DFT (r2SCAN) predicts that K4Ba10CuNb15O50 (P2/m) has a density of 5.37 g/cm³, an energy above competing phases of 26 meV/atom and a cohesive energy of 6.33 eV/atom. r²SCAN+rVV10 gives the thallium dysprosium sulfide TlDyS2 (No. 166) (remark: 4f levels left out) a theoretical band gap of 1.72 eV. DFT (r2SCAN) predicts that Ir2CoTe3I3 (No. 131) has a bulk modulus of 39 GPa. DFT (r2SCAN) gives the sodium boride NaB6 (No. 191) a formation energy of 0.09 eV/atom.